PBEsol on HSE06 geometries run on aluminium nitride, complex formed by B replacing Al and Sc replacing Al, charge +1, spin 1/2, about Cs symmetry, nucleus: N with 1 B at 1.48 Å, 2 Al at 1.93 Å and 1 Sc at 2.12 Å, 3.25 Å from the atom with the most spin finished: a_iso(¹⁴N) = 1.02 MHz, ¹⁴N anisotropic hyperfine constant b (A∥ = a + 2b) = 1.56 MHz, ¹⁴N NQCC = 0.92 MHz, spin-up minus spin-down electron count in the atom's Voronoi cell = 0.028 electrons